At the DFT (r2SCAN) level, U2Os2Zn [Immm, No. 71] shows an imaginary part of the dielectric constant due to interband transitions at 3 eV of 23 and an imaginary part of the dielectric constant due to interband transitions at 5 eV of 11.

At the DFT (r2SCAN) level, Ti2RhZn [P4/mmm] shows an imaginary part of the dielectric constant due to interband transitions at 0.5 eV of 22, an imaginary part of the dielectric constant due to interband transitions at 0.75 eV of 38, an imaginary part of the dielectric constant due to interband transitions at 1 eV of 47, an imaginary part of the dielectric constant due to interband transitions at 1.25 eV of 36, an imaginary part of the dielectric constant due to interband transitions at 1.5 eV of 32 and an imaginary part of the dielectric constant due to interband transitions at 2 eV of 20.

At the r²SCAN+rVV10 level, BiTeSe4 [P2/m, No. 10] shows an imaginary part of the dielectric constant due to interband transitions at 0.5 eV of 11, an imaginary part of the dielectric constant due to interband transitions at 0.75 eV of 7.1, an imaginary part of the dielectric constant due to interband transitions at 1 eV of 5.1, an imaginary part of the dielectric constant due to interband transitions at 1.25 eV of 4.3, an imaginary part of the dielectric constant due to interband transitions at 1.5 eV of 4.9 and an imaginary part of the dielectric constant due to interband transitions at 2 eV of 15.

At the DFT (r2SCAN) level, La2Pd3ZnGe4 [P-4m2, No. 115] shows an imaginary part of the dielectric constant due to interband transitions at 0.5 eV of 55, an imaginary part of the dielectric constant due to interband transitions at 0.75 eV of 33, an imaginary part of the dielectric constant due to interband transitions at 1 eV of 25, an imaginary part of the dielectric constant due to interband transitions at 1.25 eV of 18, an imaginary part of the dielectric constant due to interband transitions at 1.5 eV of 14 and an imaginary part of the dielectric constant due to interband transitions at 2 eV of 15.

According to DFT (r2SCAN), CaPd2Bi2 [P21/m, No. 11] has an imaginary part of the dielectric constant due to interband transitions at 3 eV of 11 and an imaginary part of the dielectric constant due to interband transitions at 5 eV of 6.4.

At the DFT (r2SCAN) level, Zr4AlGe7 [I-4m2, No. 119] shows an imaginary part of the dielectric constant due to interband transitions at 3 eV of 22 and an imaginary part of the dielectric constant due to interband transitions at 5 eV of 13.

At the DFT (r2SCAN) level, Y3Cu3Ga8 [Immm] shows an imaginary part of the dielectric constant due to interband transitions at 0.5 eV of 60, an imaginary part of the dielectric constant due to interband transitions at 0.75 eV of 38, an imaginary part of the dielectric constant due to interband transitions at 1 eV of 38, an imaginary part of the dielectric constant due to interband transitions at 1.25 eV of 40, an imaginary part of the dielectric constant due to interband transitions at 1.5 eV of 31 and an imaginary part of the dielectric constant due to interband transitions at 2 eV of 28.

According to DFT (r2SCAN), CaCo2Ga2 [I4/mmm, No. 139] has an imaginary part of the dielectric constant due to interband transitions at 0.5 eV of 36, an imaginary part of the dielectric constant due to interband transitions at 0.75 eV of 47, an imaginary part of the dielectric constant due to interband transitions at 1 eV of 30, an imaginary part of the dielectric constant due to interband transitions at 1.25 eV of 41, an imaginary part of the dielectric constant due to interband transitions at 1.5 eV of 35 and an imaginary part of the dielectric constant due to interband transitions at 2 eV of 17.

At the DFT (r2SCAN) level, PdAgAu6 [P4/mmm, No. 123] shows an imaginary part of the dielectric constant due to interband transitions at 3 eV of 7.8 and an imaginary part of the dielectric constant due to interband transitions at 5 eV of 4.9.

At the DFT (r2SCAN) level, Mg4ZnGa3 [P4/mmm] shows an imaginary part of the dielectric constant due to interband transitions at 0.5 eV of 157, an imaginary part of the dielectric constant due to interband transitions at 0.75 eV of 114, an imaginary part of the dielectric constant due to interband transitions at 1 eV of 36, an imaginary part of the dielectric constant due to interband transitions at 1.25 eV of 16, an imaginary part of the dielectric constant due to interband transitions at 1.5 eV of 8.4 and an imaginary part of the dielectric constant due to interband transitions at 2 eV of 3.4.

At the DFT (r2SCAN) level, Ho2NiGe6 [Amm2, No. 38] shows an imaginary part of the dielectric constant due to interband transitions at 0.5 eV of 50, an imaginary part of the dielectric constant due to interband transitions at 0.75 eV of 44, an imaginary part of the dielectric constant due to interband transitions at 1 eV of 46, an imaginary part of the dielectric constant due to interband transitions at 1.25 eV of 31, an imaginary part of the dielectric constant due to interband transitions at 1.5 eV of 28 and an imaginary part of the dielectric constant due to interband transitions at 2 eV of 23.

At the DFT (r2SCAN) level, Ti6GaSn [Pm-3, No. 200] shows an imaginary part of the dielectric constant due to interband transitions at 0.5 eV of 48, an imaginary part of the dielectric constant due to interband transitions at 0.75 eV of 39, an imaginary part of the dielectric constant due to interband transitions at 1 eV of 34, an imaginary part of the dielectric constant due to interband transitions at 1.25 eV of 28, an imaginary part of the dielectric constant due to interband transitions at 1.5 eV of 29 and an imaginary part of the dielectric constant due to interband transitions at 2 eV of 25.

According to r²SCAN+rVV10, Y2RhBi [P21/m] has an imaginary part of the dielectric constant due to interband transitions at 3 eV of 13 and an imaginary part of the dielectric constant due to interband transitions at 5 eV of 9.4.

At the DFT (r2SCAN) level, NiGa4 [Im-3m, No. 229] shows an imaginary part of the dielectric constant due to interband transitions at 3 eV of 13 and an imaginary part of the dielectric constant due to interband transitions at 5 eV of 5.8.

According to r²SCAN+rVV10, Ba3Ag2Bi4 [C2/m, No. 12] has an imaginary part of the dielectric constant due to interband transitions at 0.5 eV of 34, an imaginary part of the dielectric constant due to interband transitions at 0.75 eV of 33, an imaginary part of the dielectric constant due to interband transitions at 1 eV of 20, an imaginary part of the dielectric constant due to interband transitions at 1.25 eV of 17, an imaginary part of the dielectric constant due to interband transitions at 1.5 eV of 15 and an imaginary part of the dielectric constant due to interband transitions at 2 eV of 14.

At the DFT (r2SCAN) level, AuAs [P42/mmc, No. 131] shows an imaginary part of the dielectric constant due to interband transitions at 3 eV of 12 and an imaginary part of the dielectric constant due to interband transitions at 5 eV of 7.2.

According to DFT (r2SCAN), HfZr4Ag [P4/mmm, No. 123] has an imaginary part of the dielectric constant due to interband transitions at 3 eV of 14 and an imaginary part of the dielectric constant due to interband transitions at 5 eV of 7.1.

At the DFT (r2SCAN) level, Zr2NiIr [Pmn21] shows an imaginary part of the dielectric constant due to interband transitions at 3 eV of 16 and an imaginary part of the dielectric constant due to interband transitions at 5 eV of 12.

At the DFT (r2SCAN) level, Rh2InSi2 [I4/mmm] shows an imaginary part of the dielectric constant due to interband transitions at 3 eV of 13 and an imaginary part of the dielectric constant due to interband transitions at 5 eV of 11.

At the DFT (r2SCAN) level, Sc4Ni2RuIn [R-3m, No. 166] shows an imaginary part of the dielectric constant due to interband transitions at 3 eV of 12 and an imaginary part of the dielectric constant due to interband transitions at 5 eV of 10.

At the DFT (r2SCAN) level, ZrNb2Al2 [P4/mbm, No. 127] shows an imaginary part of the dielectric constant due to interband transitions at 0.5 eV of 26, an imaginary part of the dielectric constant due to interband transitions at 0.75 eV of 27, an imaginary part of the dielectric constant due to interband transitions at 1 eV of 24, an imaginary part of the dielectric constant due to interband transitions at 1.25 eV of 18, an imaginary part of the dielectric constant due to interband transitions at 1.5 eV of 17 and an imaginary part of the dielectric constant due to interband transitions at 2 eV of 17.

According to r²SCAN+rVV10, InBi5 [Cmmm, No. 65] has an imaginary part of the dielectric constant due to interband transitions at 3 eV of 13 and an imaginary part of the dielectric constant due to interband transitions at 5 eV of 2.9.

According to DFT (r2SCAN), MnPd3 [Fm-3m, No. 225] has an imaginary part of the dielectric constant due to interband transitions at 3 eV of 15 and an imaginary part of the dielectric constant due to interband transitions at 5 eV of 5.6.

According to DFT (r2SCAN), Co3Ni [P-6m2, No. 187] has an imaginary part of the dielectric constant due to interband transitions at 0.5 eV of 43, an imaginary part of the dielectric constant due to interband transitions at 0.75 eV of 27, an imaginary part of the dielectric constant due to interband transitions at 1 eV of 27, an imaginary part of the dielectric constant due to interband transitions at 1.25 eV of 31, an imaginary part of the dielectric constant due to interband transitions at 1.5 eV of 40 and an imaginary part of the dielectric constant due to interband transitions at 2 eV of 31.